DFT results

formula  space group  case  theory  remark  result
Ag2CdGeSe4  P1  -  PET-OMat-S (machine-learned potential)  -  G_Hill 14.26 GPa; Young's modulus E in the Hill approximation 38.75 GPa; highest phonon frequency at q = 0 for the cell used in the calculation 260.4 cm-1; energy per atom referenced to the I-4 atomic arrangement 9.126 meV per atom
Ca2AuAlO4  P4/mmm  -  MACE-MPA-0 (machine-learned potential)  -  G_Hill 47.84 GPa; Young's modulus E in the Hill approximation 126.2 GPa; c11 223.7 GPa; c12 169.0 GPa; c13 36.51 GPa; c33 172.6 GPa
AgO4I  I-42m  -  PBE+D3(BJ)  doubtful  G_Hill 8.73 GPa; Young's modulus E in the Hill approximation 24.12 GPa; c11 49.91 GPa; c12 44.61 GPa; c13 23.39 GPa; c33 37.93 GPa
CuAl2O4 spinel  -  -  MACE-MPA-0 (machine-learned potential)  -  G_Hill 69.50 GPa; Young's modulus E in the Hill approximation 185.0 GPa; c11 241.0 GPa; c12 152.9 GPa; c44 94.37 GPa; Poisson's ratio (Hill) 0.331
In4Ga3AlN8  P-4  -  MACE-MPA-0 (machine-learned potential)  -  G_Hill 63.25 GPa; Young's modulus E in the Hill approximation 163.7 GPa; c11 185.2 GPa; c12 105.3 GPa; c13 110.0 GPa; c33 173.3 GPa
In2AlAs3  P3m1  on the lattice of In2AlSb3  SevenNet-l3i5+D3(BJ) (machine-learned potential)  -  G_Hill 21.38 GPa; Young's modulus E in the Hill approximation 46.99 GPa; c11 50.51 GPa; c12 5.76 GPa; c13 3.05 GPa; c33 50.96 GPa
Al2Ni3P  R-3m  -  PET-OMat-S (machine-learned potential)  -  G_Hill 57.45 GPa; Young's modulus E in the Hill approximation 154.0 GPa; c11 233.7 GPa; c12 119.7 GPa; c13 102.0 GPa; c33 339.6 GPa
stannite-type Cu2ZnSnS4  -  -  PET-MAD-S 1.6 (machine-learned potential)  -  G_Hill 29.00 GPa; Young's modulus E in the Hill approximation 76.80 GPa; c11 93.59 GPa; c12 63.54 GPa; c13 60.68 GPa; c33 97.50 GPa
3C-GeC  -  -  GFN1-xTB (tight binding)  -  G_Hill 108.5 GPa; Young's modulus E in the Hill approximation 265.1 GPa; structural energy difference relative to the P3m1 form -4.41 meV per atom; Poisson's ratio (Hill) 0.222; calculated Vickers hardness (empirical relation) 16.38 GPa
MgZn3SnO6  R3m  -  SevenNet-l3i5 (machine-learned potential)  -  G_Hill 42.78 GPa; Young's modulus E in the Hill approximation 115.6 GPa; c11 210.8 GPa; c12 128.9 GPa; c13 94.76 GPa; c33 144.2 GPa
Hg4SSe2Te  P3m1  -  Stillinger-Weber (force field)  -  G_Hill 17.22 GPa; Young's modulus E in the Hill approximation 46.42 GPa; c11 72.56 GPa; c12 39.98 GPa; c13 37.76 GPa; c33 82.26 GPa
NaBiS2  Cmmm  -  PET-OMAD-S (machine-learned potential)  -  G_Hill 26.39 GPa; Young's modulus E in the Hill approximation 65.81 GPa; highest phonon frequency at q = 0 for the cell used in the calculation 256.5 cm-1; energy per atom referenced to the Fdd2 atomic arrangement -11.20 meV per atom; Poisson's ratio (Hill) 0.247; polycrystalline longitudinal elastic wave velocity vl 3.862 km/s